Simulation summary

Calculations on Gd3Mg3CuGa2 (P-62m) with r²SCAN yield a mean Bader charge on gadolinium atoms of 1.30 e, a mean Bader charge on magnesium atoms of 1.29 e, a mean Bader charge on copper atoms of -2.98 e and a mean Bader charge on gallium atoms of -2.40 e.